Computed values

At the HSE06 on r2SCAN+rVV10 geometries level, a vacuum-separated ZrO2 (001) slab containing 6 cation planes and constructed from the non-centrosymmetric orthorhombic structure (space group Pca2_1) (c-axis polarization, per 27 Å² cell: 1 extra F⁻ on the positive side, 1 F in place of O on the negative side) (remark: not checked against measurements; the k-mesh can miss a band edge) shows an ionisation energy EI on the P+ side of 7.01 eV, an E_vac − E_VBM at the negative polar surface of 8.07 eV, an electron affinity χ of the positively poled surface of 2.29 eV, an E_vac − E_CBM at the negative polar face of 3.34 eV and a calculated band gap (counting any surface states) of 4.7 eV.
At the one-shot HSE06 on r2SCAN+rVV10 orbitals and geometries level, a vacuum-separated Hf0.5Zr0.5O2 (111) slab containing 5 cation planes and constructed from the non-centrosymmetric orthorhombic structure (space group Pca2_1) (polar axis c, Hf and Zr in alternate planes, in-plane lattice relaxed, with areas as cut, bare) (remark: not checked against measurements; the k-mesh can miss a band edge) shows an ionisation energy EI on the P+ side of 5.97 eV, an E_vac − E_VBM at the negative polar surface of 8.07 eV, an electron affinity χ of the positively poled surface of 2.00 eV, an E_vac − E_CBM at the negative polar face of 4.10 eV and a calculated band gap (counting any surface states) of 4.0 eV.
According to HSE06 on r2SCAN+rVV10 geometries, a free-standing (100) film of 4 cation layers cut from polar orthorhombic (Pca21) HfO2 (polar axis c, bare) (remark: not checked against measurements; the k-mesh can miss a band edge) has an ionization energy averaged over both surfaces of 8.38 eV, an electron affinity averaged over both surfaces of 2.90 eV and a calculated band gap (counting any surface states) of 5.5 eV.